Calculated properties

Q: What does r2SCAN+D3(BJ) give for an atomically thin sheet of CdCl2 (parallel-stacked bilayer, Cl on top of Cl)?
A: The ionization potential (IP) is 8.35 eV.

Q: What does PBE+D3(BJ) give for an atomically thin sheet of MgI2 (double layer, interlayer rotation 180°, I–I eclipsed across the interface)?
A: The ionization potential (IP) is 6.32 eV.

Task: estimate the HSE06 hybrid DFT result for an atomically thin sheet of BP.
Answer: ionization potential (IP) 5.41 eV

Task: estimate the PBE+D3(BJ) result for a sheet of Bi2Te3.
Answer: ionization potential (IP) 5.35 eV

Task: estimate the rev-vdW-DF2 result for an atomically thin sheet of CoCl2 (parallel-stacked bilayer, Cl on top of Cl).
Answer: ionization potential (IP) 6.38 eV

Task: estimate the HSE06@PBE result for a sheet of MoSe2 (two layers, turned 180°, Se over Mo).
Answer: ionization potential (IP) 5.22 eV

Q: What does r2SCAN+rVV10 give for an atomically thin sheet of Bi2PbTe4 (parallel bilayer, Te-on-Bi stacking)?
A: The ionization potential (IP) is 5.31 eV.

Task: estimate the PBE+D3(BJ) result for an atomically thin sheet of Sc2SeTe2 (180°-twisted bilayer, Te-on-Se stacking) (remark: doubtful).
Answer: ionization potential (IP) 5.32 eV

Q: What does BLYP give for a sheet of InS (two layers, turned 180°, S over S)?
A: The ionization potential (IP) is 5.98 eV.

Q: What does HSE06 hybrid DFT give for a sheet of MoS2 (two layers, turned 180°, S over Mo)?
A: The ionization potential (IP) is 5.85 eV.

Task: estimate the DFT-LDA result for an atomically thin sheet of Bi2SeTe2.
Answer: ionization potential (IP) 5.54 eV

Q: What does HSE06@PBE give for an atomically thin sheet of PbBr2 (bilayer, parallel stacking, Br above subsurface Br)?
A: The ionization potential (IP) is 7.48 eV.

Q: What does r2SCAN meta-GGA give for a sheet of MoSSe (two layers, turned 180°, Se over S) (remark: doubtful)?
A: The ionization potential (IP) is 6.20 eV.

Task: estimate the rev-vdW-DF2 result for a sheet of GaSe (two layers, turned 180°, Se over Se).
Answer: ionization potential (IP) 5.79 eV

Q: What does r2SCAN+D4 give for an atomically thin sheet of BiSbTe3 (remark: doubtful)?
A: The ionization potential (IP) is 5.21 eV.

Q: What does HSEsol give for a sheet of InScSTe2 (remark: doubtful)?
A: The ionization potential (IP) is 5.34 eV.

Task: estimate the DFT-LDA result for an atomically thin sheet of GeBi2Te4 (bilayer, parallel stacking, Te above subsurface Te).
Answer: ionization potential (IP) 5.09 eV

Task: estimate the PBE+D3(BJ) result for an atomically thin sheet of SnS2 (parallel-stacked bilayer, S on top of S).
Answer: ionization potential (IP) 6.75 eV

Q: What does rSCAN give for an atomically thin sheet of GeBiSbS4 (remark: doubtful)?
A: The ionization potential (IP) is 6.33 eV.

Task: estimate the PBE+D3(BJ) result for an atomically thin sheet of Sb2SeTe2 (180°-twisted bilayer, Te-on-Se stacking) (remark: doubtful).
Answer: ionization potential (IP) 5.31 eV

Q: What does PBE+D3(BJ) give for a sheet of Zn2PI (two layers, turned 180°, I over I) (remark: doubtful)?
A: The ionization potential (IP) is 4.44 eV.

Task: estimate the vdW-DF2 result for a sheet of TiS2 (two layers, turned 180°, S over S).
Answer: ionization potential (IP) 6.16 eV

Task: estimate the HSE06 hybrid DFT result for an atomically thin sheet of MoSeTe (180°-twisted bilayer, Te-on-Mo stacking) (remark: doubtful).
Answer: ionization potential (IP) 5.92 eV

Q: What does LDA+SOC give for a sheet of WSSe (remark: doubtful)?
A: The ionization potential (IP) is 5.79 eV.

Q: What does DFT-LDA give for an atomically thin sheet of WS2 (parallel bilayer, S-on-W stacking) (remark: doubtful)?
A: The ionization potential (IP) is 5.51 eV.

Q: What does DFT-LDA give for a sheet of Hf2N2IBr (two layers, parallel, I over Br) (remark: doubtful)?
A: The ionization potential (IP) is 5.55 eV.

Q: What does PBE+D3(BJ) give for an atomically thin sheet of Al2SeS?
A: The ionization potential (IP) is 6.05 eV.

Task: estimate the rev-vdW-DF2 result for an atomically thin sheet of Ge2SbBiSe5 (remark: doubtful).
Answer: ionization potential (IP) 5.55 eV

Q: What does r2SCAN meta-GGA give for a sheet of ZrSeTe (remark: doubtful)?
A: The ionization potential (IP) is 5.75 eV.

Q: What does PBE+D3(BJ) give for an atomically thin sheet of SnSiCS (parallel-stacked bilayer, Sn on top of Sn) (remark: doubtful)?
A: The ionization potential (IP) is 3.64 eV.

Q: What does rev-vdW-DF2 give for an atomically thin sheet of PbSb2Te4 (parallel-stacked bilayer, Te on top of Te)?
A: The ionization potential (IP) is 5.12 eV.

Q: What does PBEsol+D3(BJ) give for an atomically thin sheet of BiSbSe2Te?
A: The ionization potential (IP) is 5.50 eV.